DFT results

| Compound | System | Functional | Outward dipole moment of the cell at the TS relative to the unreacted surface [e Å] | Hirshfeld charge at the saddle point on the Sn atom taking part in the reaction [e] | Hirshfeld charge at the saddle point on the Si atom taking part in the reaction [e] | Hirshfeld charge at the saddle point on the F atom taking part in the reaction [e] | Hirshfeld charge at the saddle point on the H atom taking part in the reaction [e] | Shift in the cell's outward dipole moment in the adsorbed-product state, referenced to the surface before the step [e Å] |
|---|---|---|---|---|---|---|---|---|
| (100) silicon with a 2×1 dimer reconstruction and every dimer atom singly H-terminated | etch step (*Si)2(*SiH)SnF + HF(g) → (*Si)2SnF2 + *SiH2 (HF breaking the Sn-Si dimer bond; Sn in place of the reacting Si atom), A_cell = 1.18 nm² | r²SCAN+rVV10 | 0.04 | 0.40 | 0.01 | -0.15 | 0.06 | -0.08 |